According to r²SCAN, InGa4Sb5 in R3m (remark: doubtful: the gap is so narrow that the bands may be crossed or inverted) has a calculated min. direct gap of 0.059 eV.
According to r²SCAN, monoclinic AgZn2AlSO3 in Cm has a directional harmonic mean hole mass ⟨1/m$_{h}$*⟩⁻¹ of 2.425 m_e, a maximum phonon frequency at Γ (simulation cell) of 727.4 1/cm and an energy of mixing ΔE$_{mix}$ (reference states: AgZn$_{2}$AlS$_{4}$ and AgZn$_{2}$AlO$_{4}$, both in space group I$\bar{4}$2m) of 33.69 meV atom⁻¹.
According to HISS, RaCd$_{2}$Bi$_{2}$ in P$\bar{3}$m1 has a density of states N(E) averaged over approximately E$_{F}$ ± 0.2 eV of 0.028 states/eV per atom.
At the PET-OMat-S+D3(BJ) (machine-learned potential) level, Lu2H2ClI3 in P3m1 shows an elastic stiffness constant C$_{44}$ of 7.18 GPa and a ν$_{VRH}$ of 0.252.
According to HISS, TiMnTe4 in P-3m1 (at 1 GPa) has a magnetic moment per atom of 0.52 μB per atom.
According to HSE, CsAgHfF6 in P312 (+6.75% shear strain between [1-100] and [11-20]) has a calculated min. direct gap of 5.436 eV, an E$_{strain}$ of 1.805 meV atom⁻¹ and a shear stress component of 0.380 GPa.
According to GGA-PBEsol, Mg$_{2}$HgZn$_{2}$Te$_{5}$ in R3m has an incompressibility of 42 GPa.
At the r²SCAN level, VNbRh$_{6}$ in P4/mmm shows a ρ$_{calc}$ of 11.32 g/cc, an avg. NN distance r$_{NN}$ of 2.674 Å, a lattice constant a of 5.410 Å, a unit-cell edge length c of 3.815 Å and an average nearest-neighbor distance at the 12-coordinate Nb site of 2.721 Å.
According to CAM-B3LYP, Be$_{4}$IrAl in F$\bar{4}$3m has a calculated band gap of 3.48 eV.
At the TPSSh level, Cs$_{2}$HgGeS$_{4}$ in C2 shows a calculated band gap of 2.98 eV.
According to GGA-PBEsol, LaIr$_{2}$B$_{2}$C in I4/mmm has a phonon-limited basal-plane resistivity at room temperature of 12.41 μΩ-cm, a c-axis electron-phonon resistivity at room temperature of 20.71 μΩ-cm, an electron-phonon coupling strength λ of 0.328 and an electronic mean free path at room temperature of 9.768 nm.
At the r2SCAN+D4 level, KAgCdSe$_{2}$ in P2/c shows a mean clamped-ion dielectric constant of 4.905 and a n$_{avg}$ (long-wavelength limit, mean over directions) of 2.215.